DFT results

[BLYP] tetragonal PdGe (palladium monogermanide) (P4/nmm): D(E) averaged from about 0.2 eV below to about 0.2 eV above E_F = 0.255 states/eV per atom, mean Fermi velocity ⟨v_F⟩ = 7.590 10⁵ m/s
[r²SCAN] monoclinic CNTaW (Pm): calculated bandgap energy = 0.0 eV
[TPSS] NaSbO2 (C2/c): reciprocal of the direction-averaged inverse hole effective mass = 1.003 mₑ
[r²SCAN] trigonal Al2BP3 (P3m1), uniaxially strained by +2% along [0001] (remark: without LO-TO splitting): highest optical phonon frequency at Γ = 690 cm-1
[r²SCAN] monoclinic Ca3PbSn2Te6 (C2/m), (001)-plane biaxial strain: -0.5%: strain-induced change in total energy = 0.439 meV atom⁻¹, mean biaxial stress (tension positive) = -0.437 GPa
[LDA] tetragonal CaIn2Se4 (I422): calculated min. direct gap = 1.521 eV
[HSE06] orthorhombic BaO2 (barium peroxide) (Immm): calculated min. direct gap = 4.002 eV
[LDA] tetragonal AuSr2 (I4/mmm): mean Fermi velocity ⟨v_F⟩ = 4.736 10⁵ m/s